DFT results

- CsAgCl2 (space group P4/nmm), n-type carriers: r2SCAN + spin-orbit coupling thermoelectric power at 600 K and a carrier density of 1e+18 cm⁻³ -456 μV/K, thermoelectric power at 600 K and a carrier density of 1e+19 cm⁻³ -262 μV/K, thermoelectric power at 600 K and a carrier density of 1e+20 cm⁻³ -99 μV/K
- CaMg5Bi4 (space group P-3m1), p-type transport: HSE06 + spin-orbit coupling thermoelectric power at 600 K and a carrier density of 1e+18 cm⁻³ -72 μV/K, thermoelectric power at 600 K and a carrier density of 1e+19 cm⁻³ -55 μV/K, thermoelectric power at 600 K and a carrier density of 1e+20 cm⁻³ 69 μV/K
- titanium diphosphate (space group Pa-3), p-type transport: HSE06 + spin-orbit coupling (remark: The holes are so heavy that they may hop rather than move in bands, which the calculation assumes) thermoelectric power at 600 K and a carrier density of 1e+18 cm⁻³ 834 μV/K, thermoelectric power at 600 K and a carrier density of 1e+19 cm⁻³ 636 μV/K, thermoelectric power at 600 K and a carrier density of 1e+20 cm⁻³ 438 μV/K, thermoelectric power at 600 K and a carrier density of 1e+21 cm⁻³ 238 μV/K
- ZnPo (space group F-43m), electrons: HSE06 + spin-orbit coupling thermoelectric power at 600 K and a carrier density of 1e+18 cm⁻³ -76 μV/K, thermoelectric power at 600 K and a carrier density of 1e+19 cm⁻³ -71 μV/K
- HfZr2N4 (space group Cmcm), n-type carriers: HSE06 + spin-orbit coupling thermoelectric power at 600 K and a carrier density of 1e+18 cm⁻³ -539 μV/K, thermoelectric power at 600 K and a carrier density of 1e+19 cm⁻³ -348 μV/K, thermoelectric power at 600 K and a carrier density of 1e+20 cm⁻³ -164 μV/K, thermoelectric power at 600 K and a carrier density of 1e+21 cm⁻³ -43 μV/K
- Y4TiO4Se4 (space group C2/m), electrons: HSE06 + spin-orbit coupling thermoelectric power at 600 K and a carrier density of 1e+18 cm⁻³ -628 μV/K, thermoelectric power at 600 K and a carrier density of 1e+19 cm⁻³ -429 μV/K, thermoelectric power at 600 K and a carrier density of 1e+20 cm⁻³ -231 μV/K, thermoelectric power at 600 K and a carrier density of 1e+21 cm⁻³ -27 μV/K
- Ag2MgSnSe4 (space group I-4), p-type transport: r2SCAN + spin-orbit coupling (remark: The undoped crystal's own electrons and holes change the coefficient by 10 μV/K or more up to 10¹⁹ per cm³ at 900 K, and the second set's often at heavier doping and lower temperature too. Those values hang on the gap, and on giving electrons and holes the same relaxation time. r2SCAN usually makes a gap too narrow. HSE06 gives these bands a gap of 1.27 eV) thermoelectric power at 600 K and a carrier density of 1e+18 cm⁻³ 628 μV/K, thermoelectric power at 600 K and a carrier density of 1e+19 cm⁻³ 435 μV/K, thermoelectric power at 600 K and a carrier density of 1e+20 cm⁻³ 254 μV/K, thermoelectric power at 600 K and a carrier density of 1e+21 cm⁻³ 120 μV/K
- caesium permanganate (space group Pnma), p-type transport: r2SCAN + spin-orbit coupling (remark: The holes are so heavy that they may hop rather than move in bands, which the calculation assumes) thermoelectric power at 600 K and a carrier density of 1e+18 cm⁻³ 878 μV/K, thermoelectric power at 600 K and a carrier density of 1e+19 cm⁻³ 679 μV/K, thermoelectric power at 600 K and a carrier density of 1e+20 cm⁻³ 481 μV/K, thermoelectric power at 600 K and a carrier density of 1e+21 cm⁻³ 283 μV/K
- BaSrTiSe4 (space group P2_1/m), p-type transport: r2SCAN + spin-orbit coupling thermoelectric power at 600 K and a carrier density of 1e+18 cm⁻³ 694 μV/K, thermoelectric power at 600 K and a carrier density of 1e+19 cm⁻³ 496 μV/K, thermoelectric power at 600 K and a carrier density of 1e+20 cm⁻³ 298 μV/K, thermoelectric power at 600 K and a carrier density of 1e+21 cm⁻³ 105 μV/K
- NbO2I (space group Pnma), n-type carriers: HSE06 + spin-orbit coupling thermoelectric power at 600 K and a carrier density of 1e+18 cm⁻³ -614 μV/K, thermoelectric power at 600 K and a carrier density of 1e+19 cm⁻³ -418 μV/K, thermoelectric power at 600 K and a carrier density of 1e+20 cm⁻³ -234 μV/K, thermoelectric power at 600 K and a carrier density of 1e+21 cm⁻³ -126 μV/K
- Ca2Al(SO4)2ClF2·4H2O (space group I4/m), n-type carriers: r2SCAN + spin-orbit coupling thermoelectric power at 600 K and a carrier density of 1e+18 cm⁻³ -498 μV/K, thermoelectric power at 600 K and a carrier density of 1e+19 cm⁻³ -302 μV/K, thermoelectric power at 600 K and a carrier density of 1e+20 cm⁻³ -127 μV/K
- La3Ga3Al2SnO14 (space group P321), n-type carriers: HSE06 + spin-orbit coupling thermoelectric power at 600 K and a carrier density of 1e+18 cm⁻³ -476 μV/K, thermoelectric power at 600 K and a carrier density of 1e+19 cm⁻³ -282 μV/K, thermoelectric power at 600 K and a carrier density of 1e+20 cm⁻³ -114 μV/K
- LiGe (space group I4_1/a), n-type carriers: r2SCAN + spin-orbit coupling (remark: The undoped crystal's own electrons and holes change the coefficient by 10 μV/K or more up to 10²⁰ per cm³ at 300 K, up to 10²¹ at 600 K and up to 10²¹ at 900 K, and the second set's often at heavier doping and lower temperature too. Those values, of which some even have their sign reversed, hang on the overlap, and on giving electrons and holes the same relaxation time. r2SCAN can close a real gap. HSE06 gives these bands no gap) thermoelectric power at 600 K and a carrier density of 1e+18 cm⁻³ -3 μV/K, thermoelectric power at 600 K and a carrier density of 1e+19 cm⁻³ -4 μV/K, thermoelectric power at 600 K and a carrier density of 1e+20 cm⁻³ -19 μV/K, thermoelectric power at 600 K and a carrier density of 1e+21 cm⁻³ -66 μV/K
- BaZrN2 (space group P4/nmm), p-type transport: HSE06 + spin-orbit coupling thermoelectric power at 600 K and a carrier density of 1e+18 cm⁻³ 648 μV/K, thermoelectric power at 600 K and a carrier density of 1e+19 cm⁻³ 452 μV/K, thermoelectric power at 600 K and a carrier density of 1e+20 cm⁻³ 274 μV/K, thermoelectric power at 600 K and a carrier density of 1e+21 cm⁻³ 144 μV/K
- KTlO (space group C2/m), n-type carriers: HSE06 + spin-orbit coupling thermoelectric power at 600 K and a carrier density of 1e+18 cm⁻³ -531 μV/K, thermoelectric power at 600 K and a carrier density of 1e+19 cm⁻³ -335 μV/K, thermoelectric power at 600 K and a carrier density of 1e+20 cm⁻³ -153 μV/K, thermoelectric power at 600 K and a carrier density of 1e+21 cm⁻³ -39 μV/K
- Sb2TeSe2 (space group R3m), n-type carriers: r2SCAN + spin-orbit coupling (remark: The undoped crystal's own electrons and holes change the coefficient by 10 μV/K or more up to 10¹⁹ per cm³ at 600 K and up to 10¹⁹ at 900 K, and the second set's often at heavier doping and lower temperature too. Those values, of which some even have their sign reversed, hang on the gap, and on giving electrons and holes the same relaxation time. r2SCAN usually makes a gap too narrow. HSE06 gives these bands a gap of 0.32 eV) thermoelectric power at 600 K and a carrier density of 1e+18 cm⁻³ -31 μV/K, thermoelectric power at 600 K and a carrier density of 1e+19 cm⁻³ -202 μV/K, thermoelectric power at 600 K and a carrier density of 1e+20 cm⁻³ -111 μV/K
- Sr5P4 (space group Cmce), electrons: HSE06 + spin-orbit coupling thermoelectric power at 600 K and a carrier density of 1e+18 cm⁻³ -757 μV/K, thermoelectric power at 600 K and a carrier density of 1e+19 cm⁻³ -558 μV/K, thermoelectric power at 600 K and a carrier density of 1e+20 cm⁻³ -360 μV/K, thermoelectric power at 600 K and a carrier density of 1e+21 cm⁻³ -160 μV/K
- cubic double perovskite strontium aluminum niobate, p-type transport: r2SCAN + spin-orbit coupling thermoelectric power at 600 K and a carrier density of 1e+18 cm⁻³ 801 μV/K, thermoelectric power at 600 K and a carrier density of 1e+19 cm⁻³ 603 μV/K, thermoelectric power at 600 K and a carrier density of 1e+20 cm⁻³ 405 μV/K, thermoelectric power at 600 K and a carrier density of 1e+21 cm⁻³ 212 μV/K
- RbCaAs (space group P4/nmm), electrons: r2SCAN + spin-orbit coupling thermoelectric power at 600 K and a carrier density of 1e+18 cm⁻³ -414 μV/K, thermoelectric power at 600 K and a carrier density of 1e+19 cm⁻³ -223 μV/K, thermoelectric power at 600 K and a carrier density of 1e+20 cm⁻³ -80 μV/K
- Ag2HgSnTeS3 (space group Cm), n-type carriers: HSE06 + spin-orbit coupling thermoelectric power at 600 K and a carrier density of 1e+18 cm⁻³ -321 μV/K, thermoelectric power at 600 K and a carrier density of 1e+19 cm⁻³ -146 μV/K, thermoelectric power at 600 K and a carrier density of 1e+20 cm⁻³ -50 μV/K
- AgAlSiTe4 (space group I-4), n-type carriers: HSE06 + spin-orbit coupling thermoelectric power at 600 K and a carrier density of 1e+18 cm⁻³ -490 μV/K, thermoelectric power at 600 K and a carrier density of 1e+19 cm⁻³ -295 μV/K, thermoelectric power at 600 K and a carrier density of 1e+20 cm⁻³ -125 μV/K, thermoelectric power at 600 K and a carrier density of 1e+21 cm⁻³ -58 μV/K
- Sr3CaF8 (space group I4/mmm), holes: HSE06 + spin-orbit coupling thermoelectric power at 600 K and a carrier density of 1e+18 cm⁻³ 910 μV/K, thermoelectric power at 600 K and a carrier density of 1e+19 cm⁻³ 712 μV/K, thermoelectric power at 600 K and a carrier density of 1e+20 cm⁻³ 514 μV/K, thermoelectric power at 600 K and a carrier density of 1e+21 cm⁻³ 318 μV/K
- CdZn2S3 (space group Cc), p-type transport: HSE06 + spin-orbit coupling thermoelectric power at 600 K and a carrier density of 1e+18 cm⁻³ 679 μV/K, thermoelectric power at 600 K and a carrier density of 1e+19 cm⁻³ 481 μV/K, thermoelectric power at 600 K and a carrier density of 1e+20 cm⁻³ 288 μV/K, thermoelectric power at 600 K and a carrier density of 1e+21 cm⁻³ 119 μV/K
- pyrite-type cadmium peroxide, p-type transport: HSE06 + spin-orbit coupling thermoelectric power at 600 K and a carrier density of 1e+18 cm⁻³ 729 μV/K, thermoelectric power at 600 K and a carrier density of 1e+19 cm⁻³ 531 μV/K, thermoelectric power at 600 K and a carrier density of 1e+20 cm⁻³ 336 μV/K, thermoelectric power at 600 K and a carrier density of 1e+21 cm⁻³ 168 μV/K